Calculated properties

BaSr9Be4Ti2N12 (P21/m) by DFT (r2SCAN) → G-modulus 32 GPa, elastic modulus 85 GPa
Hf2Fe3Si (hafnium iron silicide) (P63/mmc) by DFT (r2SCAN) → G-modulus 113 GPa, elastic modulus 277 GPa
ThPtIn intermetallic (P-62m) by DFT (r2SCAN) → G-modulus 49 GPa, elastic modulus 129 GPa
Cu4CdFeIn2Te8 (P-4) by DFT (r2SCAN) → G-modulus 17 GPa, elastic modulus 47 GPa
Pd3Cu21Ag2Au10 intermetallic (C2/m) by DFT (r2SCAN) → G-modulus 41 GPa, elastic modulus 112 GPa
Mg13In4Al12 intermetallic (I-43m) by DFT (r2SCAN) → G-modulus 18 GPa, elastic modulus 48 GPa
F2HfO4SiZn (Pna21) by DFT (r2SCAN) → G-modulus 57 GPa, elastic modulus 144 GPa
ZrTiSi (zirconium titanium silicide) (I4/mmm) by DFT (r2SCAN) → G-modulus 78.6 GPa, elastic modulus 197 GPa